First-principles data

With HSE12s, we obtain for Zr3US4Se4 (space group Pm) (remark: doubtful: it includes the strain energy of another functional's geometry) a mixing enthalpy with respect to Pnma USSe and Pnma ZrSSe of 22.27 meV/atom.